Pb3Zr2TiO9 (Pm) was studied in HSE, where its calculated bandgap energy equals 3.97 eV.
PbTi2ZrO6 (P4/mmm) was studied in GGA-PBEsol, where its E_form equals -2.42 eV per atom.
Within PW91, L12 Ni3Mn (Pm-3m) is found to have a density of electronic states g(E) within roughly 0.2 eV on either side of the Fermi level of 1.107 states/eV per atom, a near-EF spin polarization of 12.23 % and a largest on-site spin moment of 2.989 μB. As measured, it has an ordered moment of 3.2 μB (for Mn, ordered alloy).
Within EAM (force field), cubic Mo₆PtAl (Pm3̄) (+0.8% equibiaxial strain in (110)) is found to have a mean atomic volume of 16.4 Å³ per atom.
Within GGA-PBEsol, cubic CsRbSnI₆ (F4̄3m) (under biaxial strain of +1.5% in the (111) plane, other dimensions fixed) is found to have a mean nearest-neighbor separation of 3.142 Å, a shortest Sn–neighbor distance in the first coordination shell of 2.874 Å and a longest Sn bond length in the first coordination shell of 2.874 Å.
Within PBE+D3(BJ), rhombohedral Ge₂SiN₄ (R3m) (+4.5% equibiaxial strain in (112̄0)) is found to have a calculated bandgap energy of 1.40 eV.
rhombohedral SrCaO₂ (R3̄m) was studied in PBE+D3, where its calculated bandgap energy equals 3.36 eV.
trigonal HfTiWN₃ (P3m1) was studied in PW91, where its mean atomic volume equals 10.5 Å³ per atom.